The reaction Hf(NMe2)4 → Hf(NMe2)3* + NMe2* (Hf(NMe2)4 = tetrakis(dimethylamido)hafnium) at a full inhibitor layer of diethyl disulfide (bound by Et2S2 → 2 C2H5S*; 2.7 per nm²), less one molecule per cell, on W (110), bare (lateral cell area: 1.48 nm²) was studied in r2SCAN+rVV10 (remark: not checked against measurements; the inhibitors move aside, over an unknown barrier; the reference layer relaxed to a lower form), where its ΔE, separated reactants → adsorbed products equals -0.52 eV.
The reaction HfCl4 → HfCl3* + Cl* at a full inhibitor layer of 1,2-ethanedithiol (bound by ethanedithiol + OH* → C2H5S2* + H2O; 3.3 per nm²) on amorphous HfO2 with 6.7 OH per nm² (1.19 nm² cell) was studied in HSE06-D3(BJ)//r2SCAN+rVV10 (remark: not checked against measurements; one patch of a glass that a learned potential made), where its TS energy relative to separated reactants equals -0.32 eV, its activation barrier from the adsorbed state equals 0.95 eV, its increase in TS energy caused by the inhibitor, relative to the uninhibited surface, each at its best site equals 2.05 eV and its ΔE, separated reactants → adsorbed products equals -0.73 eV.
The reaction O-H* + Mo(MeCp)(CO)2(NO) → O-Mo(CO)2(NO)* + MeCpH (Mo(MeCp)(CO)2(NO) = dicarbonyl(methylcyclopentadienyl)(nitrosyl)molybdenum) at a full inhibitor layer of (dimethylamino)trimethylsilane (bound by SiMe3(NMe2) + H* → SiC3H9* + C2H7N; 2.8 per nm²), less one molecule per cell, on amorphous SiO2 surface with an OH density of 4.1 nm⁻² (1.45 nm² supercell, gas pressure 10 Pa) was studied in transition-state theory on optB88-vdW//r2SCAN+rVV10 (remark: not checked against measurements; includes a rearrangement of the surface; one patch of a glass that a learned potential made; the slab has a lower form; with estimated vibrations), where its Ea for desorption of the gaseous product (Arrhenius, 250 °C) equals 0.83 eV and its common logarithm of k_des in s⁻¹ for the volatile product at 250 °C equals 9.6.
Within optB88-vdW//r2SCAN+rVV10, the reaction Ru(EtCp)(NC4H4) → Ru(EtCp)* + NC4H4* (Ru(EtCp)(NC4H4) = (ethylcyclopentadienyl)(pyrrolyl)ruthenium) at a full inhibitor layer of aniline (bound by aniline → C6H6N* + ½ H2; 5.4 per nm²), less one molecule per cell, on Cu (111), bare (lateral cell area: 1.48 nm²) (remark: not checked against measurements; a surface atom is drawn up, over an unknown barrier) is found to have a ΔE, separated reactants → adsorbed products of 0.94 eV.
Within r2SCAN+rVV10, the reaction MoCl5 → MoCl4* + Cl* at a full inhibitor layer of diethyl disulfide (bound by Et2S2 → 2 C2H5S*; 2.8 per nm²) on clean TiN(100) (lateral cell area: 1.78 nm²) (remark: not checked against measurements; other bonds change too) is found to have a ΔE, separated reactants → adsorbed products of -2.29 eV.
Mo(C6H6)2 adsorbed on a full inhibitor layer of acetylacetone (enol) (bound by Hacac + NH2* → C5H7O2* + NH3; 3.4 per nm²) on amorphous Si3N4 with 4.3 NH2 and 4.3 NH per nm² (1.16 nm² cell) was studied in optB88-vdW//r2SCAN+rVV10 (remark: not checked against measurements; a structure isn't fully relaxed; one patch of a glass that a learned potential made; the slab has a lower form), where its adsorption energy for molecular (undissociated) adsorption, negative if favorable equals -0.77 eV.
Within optB88-vdW//r2SCAN+rVV10, the reaction MoCl5 → MoCl5* (in which the surface's Si-Si bond parts) on Si(100)-(2×1):NH2,H (one pair per dimer, NH2 confined to one side of the dimer row) (lateral cell area: 1.18 nm²) (remark: r2SCAN+rVV10 missed its lab check on barriers) is found to have a TS energy relative to separated reactants of -0.43 eV.
The reaction HfCl4 → HfCl4* (between the inhibitors) at a full inhibitor layer of (dimethylamino)dimethyl(octyl)silane (bound by SiMe2(nOct)(NMe2) → SiC12H28N* + ½ H2; 1.9 per nm²) on Ru (0001), bare (lateral cell area: 1.57 nm²) was studied in r2SCAN+rVV10 (remark: not checked against measurements; the inhibitors move aside, over an unknown barrier), where its ΔE, separated reactants → adsorbed products equals -2.44 eV.
The reaction Ge-H* + RuO4 → Ge-(RuO4·H)* on Si0.5Ge0.5(100) with Si-OH and Ge-H on every dimer, zigzagging between the two sides of the row (lateral cell area: 1.22 nm²) was studied in HSE06-D3(BJ)//r2SCAN+rVV10 (remark: r2SCAN+rVV10 missed its lab check on barriers; its electronic state is in doubt; one random arrangement of the alloy), where its TS energy relative to separated reactants equals -0.58 eV.
Within r2SCAN+rVV10, the reaction Ru(tmm)(CO)3 → C7H5O3Ru* + H* (by C-H scission; Ru(tmm)(CO)3 = tricarbonyl(trimethylenemethane)ruthenium) at a full inhibitor layer of butanal (bound by butanal → C4H7O* + ½ H2; 5.4 per nm²) on bare Pt(111) (1.67 nm² cell) (remark: an unconfirmed saddle; the inhibitors move aside, over an unknown barrier; the reference layer relaxed to a lower form) is found to have a C–H distance of the forming or breaking bond in the activated complex of 1.58 angstrom, a H–Pt distance of the forming or breaking bond in the activated complex of 2.49 angstrom and a C–Pt distance of the forming or breaking bond in the activated complex of 2.08 angstrom.
The reaction HfCp2Me2 → C12H15Hf* + H* (by C-H scission; HfCp2Me2 = bis(cyclopentadienyl)dimethylhafnium) on Co (0001), bare (0.84 nm² supercell, gas pressure 10 Pa) was studied in transition-state theory on r2SCAN+rVV10 (remark: this method missed its lab check on sticking probabilities; crowded by its periodic images; other bonds change too), where its log10 of the backward rate constant (s⁻¹) at 250 °C equals 5.9.
Within r2SCAN+rVV10, an inhibitor layer of pyridine (bound by pyridine → C5H4N* + ½ H2) on bare cubic TaN(100), distorted (1.54 nm² cell, 0.6 molecules per nm²) (remark: its electronic state is in doubt; r2SCAN+rVV10's magnetism here may be an artefact) is found to have a mean C-Ta bond length to the surface of 2.22 angstrom, a mean N-Ta bond length to the surface of 2.20 angstrom, a mean fragment charge (Bader) for the largest adsorbed piece of a molecule of -0.65 e and a difference in cell dipole moment, inhibited minus uninhibited surface (positive if its positive end points outward) of 0.25 e Å.
Within transition-state theory on ωB97M-V//r2SCAN+rVV10, the reaction C5H13O2Si* + H* → C3H8 + C2H6O2Si* at a full inhibitor layer of trimethoxy(propyl)silane (bound by Si(nPr)(OMe)3 + H* → SiC5H13O2* + CH4O; 2.0 per nm²) on native oxide of tungsten, modeled as amorphous WO3 with 4.1 OH per nm² (lateral cell area: 1.46 nm²) (remark: r2SCAN+rVV10 missed its lab check on layers' densities and losses; a higher saddle may lie on the way; a lower path may exist; a structure isn't fully relaxed; one patch of a glass that a learned potential made; with estimated vibrations) is found to have a lg(r_net / s⁻¹) per site, competing pathways excluded, T = 150 °C of -13.9, a lg(r_net / s⁻¹) per site, competing pathways excluded, T = 250 °C of -8.9, a lg(r_net / s⁻¹) per site, competing pathways excluded, T = 350 °C of -5.5 and a lg(r_net / s⁻¹) per site, competing pathways excluded, T = 450 °C of -3.0.